Computed values

amorphous indium gallium zinc oxide with an atomic ratio of In:Ga:Zn = 1:1:2, Zn atom (bonded to 4 O; 3.81 Å from the defect) at an O vacancy holding two H (charge +2; as one H on metal and a hydroxyl; the missing O was bonded to 3 In and 1 Zn; nearest metals Zn at 1.9 Å, In at 2.0 Å, In at 2.3 Å, In at 2.9 Å and Zn at 3.7 Å)
functional: HSE06 on r2SCAN geometries
remark: such values missed their lab check; a learned potential made the glass
⁶⁷Zn quadrupole coupling constant (C_Q): -30.8 MHz

amorphous Ga-Zn oxide (Ga:Zn = 1:2), Zn atom (bonded to 4 O; 3.77 Å from the defect) at interstitial H (charge +1; as a hydroxyl; nearest metals Zn at 2.5 Å, Zn at 2.7 Å, Zn at 2.8 Å, Ga at 2.8 Å and Ga at 3.1 Å)
functional: r²SCAN
remark: such values missed their lab check; a learned potential made the glass; includes a lasting rearrangement of the glass
⁶⁷Zn quadrupole coupling constant (C_Q): 18.5 MHz
η (EFG): 0.59

low-density non-crystalline InGaZnO₄ (mass density 5.53 g/cm³), Zn atom (bonded to 4 O; 3.51 Å from the defect) at an O vacancy (charge 0; the missing O was bonded to 1 In, 1 Ga and 1 Zn; nearest metals Zn at 1.4 Å, Ga at 1.7 Å, In at 1.9 Å, Zn at 2.8 Å and Zn at 3.4 Å)
functional: LAK on r2SCAN geometries
remark: such values missed their lab check; a learned potential made the glass
⁶⁷Zn quadrupole coupling constant (C_Q): 34.4 MHz

amorphous indium gallium zinc oxide with an atomic ratio of In:Ga:Zn = 1:3:6, Zn atom (bonded to 4 O; 2.45 Å from the defect) at interstitial H (charge -1; as a hydroxyl; nearest metals Zn at 2.4 Å, Zn at 2.7 Å, In at 2.7 Å, In at 2.7 Å and In at 2.8 Å)
functional: LAK on r2SCAN geometries
remark: such values missed their lab check; a learned potential made the glass; metals trap two of the electrons, and in HSE06 such forms are almost never as stable as charge +1; includes a lasting rearrangement of the glass; the sign means little, as η is near 1
⁶⁷Zn quadrupole coupling constant (C_Q): 20.9 MHz

amorphous ternary oxide containing indium and zinc in a mole ratio of 1 to 3, Zn atom (bonded to 4 O at 1.93 to 2.04 Å) (the lower in coupling of 2 such), quenched structure 4, no defects
functional: r²SCAN
remark: such values missed their lab check; a learned potential made the glass
⁶⁷Zn quadrupole coupling constant (C_Q): 19.2 MHz
η (EFG): 0.77

amorphous ternary oxide containing gallium and zinc in a mole ratio of 1 to 5, Zn atom (bonded to 4 O; 2.50 Å from the defect) at interstitial H (charge -1; as a hydroxyl; nearest metals Ga at 2.4 Å, Zn at 2.5 Å, Zn at 2.5 Å, Zn at 2.6 Å and Zn at 3.0 Å)
functional: LAK on r2SCAN geometries
remark: such values missed their lab check; a learned potential made the glass; it may ionize in a larger cell; metals trap two of the electrons, and in HSE06 such forms are almost never as stable as charge +1; includes a lasting rearrangement of the glass
⁶⁷Zn quadrupole coupling constant (C_Q): -15.2 MHz

amorphous ternary oxide containing indium and zinc in a mole ratio of 1 to 5, Zn atom (bonded to 4 O; 3.40 Å from the defect) at an O vacancy holding one H (charge -1; as H on metal; the missing O was bonded to 1 In and 3 Zn; nearest metals Zn at 1.8 Å, Zn at 2.2 Å, In at 2.3 Å, Zn at 2.5 Å and Zn at 3.1 Å)
functional: LAK on r2SCAN geometries
remark: such values missed their lab check; a learned potential made the glass; it may ionize in a larger cell; metals trap two of the electrons, and in HSE06 such forms are almost never as stable as charge +1
⁶⁷Zn quadrupole coupling constant (C_Q): 16.4 MHz

amorphous indium gallium zinc oxide with an atomic ratio of In:Ga:Zn = 4:2:3, Zn atom (bonded to 4 O at 1.86 to 2.13 Å), quenched structure 6, no defects
functional: r2SCAN with semicore states
remark: such values missed their lab check; a learned potential made the glass
⁶⁷Zn quadrupole coupling constant (C_Q): 30.9 MHz

amorphous ternary oxide containing gallium and zinc in a mole ratio of 1 to 1, Zn atom (bonded to 3 O; to 4 O without the defect; 2.94 Å from the defect) at an O vacancy holding two H (charge +2; as one H on metal and a hydroxyl; the missing O was bonded to 2 Ga and 2 Zn; nearest metals Ga at 1.8 Å, Zn at 2.6 Å, Zn at 2.9 Å, Ga at 3.0 Å and Zn at 3.1 Å)
functional: LAK on r2SCAN geometries
remark: such values missed their lab check; a learned potential made the glass
⁶⁷Zn quadrupole coupling constant (C_Q): 47.3 MHz

amorphous indium gallium zinc oxide with an atomic ratio of In:Ga:Zn = 1:1:4, Zn atom (bonded to 3 O; to 4 O without the defect; 1.78 Å from the defect) at an O vacancy (charge 0; the missing O was bonded to 4 Zn; nearest metals Zn at 1.5 Å, Zn at 1.8 Å, Zn at 1.9 Å, Zn at 2.8 Å and Zn at 3.3 Å)
functional: LAK on r2SCAN geometries
remark: such values missed their lab check; a learned potential made the glass; the sign means little, as η is near 1
⁶⁷Zn quadrupole coupling constant (C_Q): -14.0 MHz

amorphous ternary oxide containing indium and zinc in a mole ratio of 1 to 1, Zn atom (bonded to 5 O; to 4 O without the defect; 2.14 Å from the defect) at interstitial H (charge -1; as a hydroxyl; nearest metals Zn at 2.2 Å, Zn at 2.4 Å, In at 2.6 Å, In at 2.6 Å and In at 2.7 Å)
functional: r²SCAN
remark: such values missed their lab check; a learned potential made the glass; metals trap two of the electrons, and in HSE06 such forms are almost never as stable as charge +1; includes a lasting rearrangement of the glass
⁶⁷Zn quadrupole coupling constant (C_Q): 15.1 MHz
η (EFG): 0.37

amorphous In-Ga-Zn oxide (In:Ga:Zn = 5:1:6), Zn atom (bonded to 3 O and 1 H; to 4 O without the defect; 1.74 Å from the defect) at interstitial H (charge -1; as H on metal; nearest metals Zn at 1.7 Å, Zn at 1.7 Å, Zn at 1.8 Å, In at 2.9 Å and Zn at 3.3 Å)
functional: HSE06 on r2SCAN geometries
remark: such values missed their lab check; a learned potential made the glass; usually not the lowest form at this charge; includes a lasting rearrangement of the glass
⁶⁷Zn quadrupole coupling constant (C_Q): 24.0 MHz

amorphous In-Ga-Zn oxide (In:Ga:Zn = 3:1:1), Zn atom (bonded to 4 O; to 5 O without the defect; 2.43 Å from the defect) at an O vacancy (charge 0; the missing O was bonded to 1 In and 3 Zn; nearest metals In at 1.2 Å, Zn at 2.0 Å, Zn at 2.4 Å, Zn at 2.8 Å and Zn at 3.3 Å)
functional: HSE06 on r2SCAN geometries
remark: such values missed their lab check; a learned potential made the glass
⁶⁷Zn quadrupole coupling constant (C_Q): 24.7 MHz

amorphous In-Ga-Zn oxide (In:Ga:Zn = 3:1:2), Zn atom (bonded to 5 O; 2.81 Å from the defect) at interstitial H (charge -1; as a hydroxyl; nearest metals In at 2.6 Å, In at 2.6 Å, Ga at 2.7 Å, Zn at 2.8 Å and In at 3.1 Å)
functional: HSE06 on r2SCAN geometries
remark: such values missed their lab check; a learned potential made the glass; it may ionize in a larger cell; metals trap two of the electrons, and in HSE06 such forms are almost never as stable as charge +1
⁶⁷Zn quadrupole coupling constant (C_Q): 27.8 MHz

amorphous In-Ga-Zn oxide (In:Ga:Zn = 2:1:2), Zn atom (bonded to 5 O; 2.46 Å from the defect) at interstitial H (charge +1; as a hydroxyl; nearest metals Ga at 2.3 Å, Zn at 2.5 Å, In at 2.5 Å, Ga at 2.6 Å and Zn at 2.9 Å)
functional: HSE06 on r2SCAN geometries
remark: such values missed their lab check; a learned potential made the glass
⁶⁷Zn quadrupole coupling constant (C_Q): 19.1 MHz

amorphous In-Ga-Zn oxide (In:Ga:Zn = 2:2:1), Zn atom (neighbours O at 1.89 and 1.97 Å; H at 1.59 Å; nearest metal Ga at 3.01 Å; 1.59 Å from the defect) at interstitial H (charge -1; as H on metal; nearest metals Zn at 1.6 Å, In at 2.3 Å, In at 2.6 Å, Ga at 3.4 Å and In at 3.6 Å)
functional: HSE06 on r2SCAN geometries
remark: such values missed their lab check; a learned potential made the glass; usually not the lowest form at this charge
⁶⁷Zn quadrupole coupling constant (C_Q): 54.5 MHz
η (EFG): 0.26